First-principles data

[r2SCAN] W occupying Si sites at the (113) twin plane in C54 TiSi2, 1.4 solute atoms per nm², with a the shortest axis and c the longest: shortest W-Si distance = 2.62 Å, shortest W-Ti distance = 2.67 Å, Bader charge of the W solute = -0.01 e, expansion normal to the boundary, relative to the clean one = 0.05 Å